DFT results

Crystal, Symmetry, Theory, Remark, Result
Nb2IrSe6, C2/m, r²SCAN+rVV10, -, absorption of a small sphere in water (400 to 700 nm) 7.4 μm²/μm³; absorption of a small sphere in water (700 to 1350 nm) 3.3 μm²/μm³
Cs4PtS, P4/mmm, HSE06, -, calculated band gap 1.98 eV
CaGa2O4, "Pbcm, no. 57", HSE06, -, calculated band gap 4.27 eV
V6CoSi, "Pm-3, no. 200", r²SCAN, -, mean Bader basin volume (V) 11.2 Å³; mean Bader basin volume (Co) 16.0 Å³; mean Bader basin volume (Si) 17.5 Å³
La3ZnSi3, "Imm2, no. 44", r²SCAN, "metallic, and in good metals electrons carry most of the heat", bulk over shear modulus 1.49; longitudinal sound speed 5.01 km/s; transverse sound speed 2.98 km/s; mean sound speed 3.30 km/s; Debye temperature 338 K; minimum lattice thermal conductivity 0.72 W/(m K)
TiMoGe4, "Cmmm, no. 65", r²SCAN, -, permittivity at 633 nm (ε1) 6.0; permittivity at 633 nm (ε2) 26
Pd4Pt3, "C2/m, no. 12", r²SCAN, -, unscreened plasma energy of free electrons 5.31 eV; least unscreened plasma energy over polarisations 4.42 eV; plasmonic quality −ε1/ε2 at 633 nm 0.95; sunlight absorbed by an opaque piece 22 %; daylight through a 10 nm film 19 %; width of hyperbolic range 0.00 eV
spinel CdGa2O4, -, r²SCAN, -, mean Bader basin volume (Cd) 16.2 Å³; mean Bader basin volume (Ga) 7.3 Å³; mean Bader basin volume (O) 12.3 Å³
C11H11ClN2O4, "P2_1, no. 4", r²SCAN+rVV10, -, field gradient Vzz (Cl) 34.7 ×10²¹ V/m²; field gradient's asymmetry (Cl) 0.13; quadrupole coupling size (Cl) 68.6 MHz; highest NQR line (Cl) 34.4 MHz
Na2Cu3O4, "C2/m, no. 12", r²SCAN, -, energy above hull 39 meV/atom; cohesive energy 3.83 eV/atom; density 5.08 g/cm³
NaOH·4H2O, C2, r²SCAN+rVV10, -, formation energy -1.17 eV per atom
FeCo2Zn, "P4/mmm, no. 123", r²SCAN, -, interband ε2 (0.5 eV) 44; interband ε2 (0.75 eV) 38; interband ε2 (1 eV) 29; interband ε2 (1.25 eV) 24; interband ε2 (1.5 eV) 27; interband ε2 (2 eV) 35
MnGa2SeS3, "P1, no. 1", r²SCAN, -, calculated least direct gap 2.44 eV
Rb2IrBr4F2, "I4/mmm, no. 139", r²SCAN+rVV10 shifted to the HSE06 gap, -, calculated onset above band gap 0.12 eV; onset of direct absorption at 10 per μm 1.82 eV; direct absorption at 589 nm 0.11 per μm; efficiency of an ideal solar cell 0.5 μm thick by direct absorption 9.5 %
YPd5Ga7, Imm2, r²SCAN, -, mean Bader basin volume (Y) 15.7 Å³; mean Bader basin volume (Pd) 18.1 Å³; mean Bader basin volume (Ga) 15.1 Å³
Ca5Al4, "C2/m, no. 12", r²SCAN, -, elastic constant (C46) 2.5 GPa